DFT results

LDA run on 0°-aligned WSe2 bilayer undergoing interlayer slip from AbA-BcB to AbA-CaC stacking, under a normal load of 0.5 GPa, stacking sequence read from the bottom, uppercase = anion (remark: not checked against measurements) finished: in-plane lattice constant held at the single-layer value = 3.252 Å, change in the electrostatic potential offset (upper vacuum plateau minus lower) = 150.5 mV, switchable 2D polarization (half the absolute change in out-of-plane dipole moment per unit area) = 0.666 pC/m, sliding barrier ΔE = 22.56 meV per unit cell, lateral sliding barrier divided by the in-plane cell area = 2.462 meV Å⁻², critical shear stress for interlayer sliding = 668 MPa
r2SCAN+rVV10 run on 4-layer stack of BN in Ab Bc Ab Bc stacking, stacking notation starts at the bottom, capitals mark anions finished: in-plane lattice constant held at the single-layer value = 2.498 Å, electrostatic potential step Δφ across the slab (vacuum above minus below) = 115.9 mV, vertical electric polarisation P_2D (upwards taken as positive) = 1.026 pC/m